Formula & Symmetry & Theory & Remark & Energy of formation [eV per atom] \\
\hline
CoMoNi$_{2}$Si$_{5}$ & Imm2, No. 44 & HSE & doubtful: it includes the strain energy of another functional's geometry & -0.2 \\
LaFeAl4 & Pmma & HSE & doubtful: it includes the strain energy of another functional's geometry & -0.3 \\
AsPdY & Pnma, No. 62 & r²SCAN & - & -1.3 \\
BaGe$_{2}$Ru$_{2}$ & Fddd, No. 70 & AM05 & doubtful: it includes the strain energy of another functional's geometry & -0.4 \\
AgAlMg$_{2}$Se$_{4}$ & I-42m, No. 121 & GGA-PBEsol & - & -0.9 \\
Ge$_{2}$SiSnZr$_{4}$ & Cm, No. 8 & MS0 & doubtful: it includes the strain energy of another functional's geometry & -0.8 \\
HfTe$_{3}$ (hafnium tritelluride) & P2$_{1}$/m, No. 11 & rVV10 & - & -0.6 \\
BaH$_{6}$MgSr & P3m1, No. 156 & HSE & - & -0.5 \\